Calculated properties

With LAK ΔSCF on r2SCAN geometries, we obtain for a Zn atom (neighbours O at 1.91, 1.98 and 2.01 Å; H at 1.74 Å; nearest metal Ga at 2.91 Å; 1.74 Å from the defect) at an O vacancy holding two H (charge +2; as one H on metal and a hydroxyl; the missing O was bonded to 2 In, 1 Ga and 1 Zn; nearest metals In at 2.0 Å, Zn at 2.1 Å, Ga at 2.3 Å, In at 2.8 Å and Zn at 3.2 Å) in InGaZnO$_4$ in the amorphous phase (remark: not checked against measurements; a learned potential made the glass; without the cell's charged background, about 0.2 eV higher per unit of positive charge) a zinc 2p core-level binding energy minus its mean value in the film without defects of 0.39 eV.